Simulation summary

| compound | case | method | remark | apparent reaction barrier measured from the isolated neutral dangling bond and gaseous NH3 [eV] |
|---|---|---|---|---|
| Si dangling bond with two Si and one O back bonds near the Si(001)/HfO2 interface | 0.4 Å into the Si from interface 1, the upper (001) face of Si against HfO2, total charge 0, reaction: Si• + NH3 → Si-NH2 + H | r2SCAN meta-GGA | one path at one site in one model; the bonds that change differ from those named; the released atom ends up bonded, not free; not checked against measurements | 0.60 |